Computed values

We ran LDA on Cl6Li2Re (No. 162) (remark: not the ground state) and found that its C33 is 33.35 GPa, its C44 is 6.07 GPa and its Poisson's ratio (Hill) is 0.270.
When Ti3AlN2 (P63/mmc) is calculated with HSEsol, the C33 is 379.3 GPa, the C44 is 120.5 GPa, the Poisson's ratio (Hill) is 0.258, the longitudinal wave velocity of the polycrystalline aggregate is 8.813 km s⁻¹, the S-wave velocity of the polycrystalline material is 5.031 km s⁻¹ and the θD^el is 738.5 K.
We ran r2SCAN on AsLiSr (No. 194) and found that its C33 is 68.93 GPa, its C44 is 36.62 GPa, its Poisson's ratio (Hill) is 0.172, its longitudinal wave velocity of the polycrystalline aggregate is 4.826 km s⁻¹, its S-wave velocity of the polycrystalline material is 3.038 km s⁻¹ and its θD^el is 345.9 K.
When pseudocubic cadmium indium selenide (on the lattice of MgIn2Se4) is calculated with r2SCAN, the C33 is 47.37 GPa, the C44 is 23.44 GPa, the Poisson's ratio (Hill) is 0.302, the longitudinal wave velocity of the polycrystalline aggregate is 3.343 km s⁻¹, the S-wave velocity of the polycrystalline material is 1.782 km s⁻¹ and the θD^el is 193.8 K.